First-principles data

Formula  Symmetry  System  Theory  Calculated Eg^dir [eV]
Ca4 Po3 Te1  No. 221  -  r2SCAN+D3(BJ)-ATM  1.790
ZnAl2O4 spinel  No. 227  -2.25% [110] uniaxial strain, lateral dimensions fixed  TPSSh  5.270